formula; case; functional; remark; I_IR per cell (in-plane, x + y) [km/mol]
otherwise hydrogen-covered silicon (110) face; "band of the bend of H bonded to Ge and Si (mixed with the bend of SiH bonded to three Si; the lower in wavenumber of 2 such; one mode per cell) at the reacting site after the step GeH3* → GeH* + H2(g) (at two bonded surface atoms (Si-GeH3 and Si-H)), lateral cell size 1.3 nm²"; DFT-PBEsol; "not checked against measurements; the product may have lower forms; rough, from few k-points"; 530